DFT results

Crystal; Space group; Method; V/N [Å^3/atom]
InZnSrSi₂; #44; PET-OMAD-S (machine-learned potential); 21
half-Heusler SnPtZr; -; PBEsol; 21
OF₂; #141; PET-OMat-S+D3(BJ) (machine-learned potential); 17
Pt₃Ti₂; #139; r2SCAN; 15